DFT results

V monomer at a step with a close-packed edge row on V(110)
functional: transition-state theory on r²SCAN+rVV10 with PBEsol's prefactor
remark: this method missed its lab check on barriers; functionals disagree on its spin
per-path rate constant for interlayer hopping down the step at 25 °C: 3.5e-12 s⁻¹
per-path rate constant for interlayer hopping down the step at 100 °C: 2.3e-07 s⁻¹
per-path rate constant for interlayer hopping down the step at 250 °C: 0.069 s⁻¹
per-path rate constant for interlayer hopping down the step at 400 °C: 75 s⁻¹